When nitrogen substituting for oxygen in amorphous Ga2O3 (at an O site originally bonded to Ga at 1.81 Å, Ga at 1.89 Å, Ga at 1.90 Å) is calculated with HISS (remark: a learned potential made the glass; not checked against measurements, and a related check on crystals missed; one site in one model), the energy change on filling the oxygen vacancy from ½N2 (charge 0 before and -1 after, Fermi level at the conduction band edge, negative if favourable) is -1.02 eV and the energy change on filling the oxygen vacancy from ½N2 (charge +2 before and -1 after, Fermi level at the conduction band edge, negative if favourable) is -4.89 eV.
When nitrogen substituting for oxygen in amorphous indium zinc oxide with In:Zn = 5:1 (at an O site originally bonded to Zn at 2.04 Å, In at 2.27 Å, In at 2.32 Å, In at 2.43 Å, In at 2.53 Å) is calculated with HSE06 (relaxed in HSE06) (remark: a learned potential made the glass; not checked against measurements, and a related check on crystals missed; one site in one model), the energy change on filling the oxygen vacancy from ½N2 (charge +2 before and -1 after, Fermi level at the conduction band edge, negative if favourable) is 1.63 eV.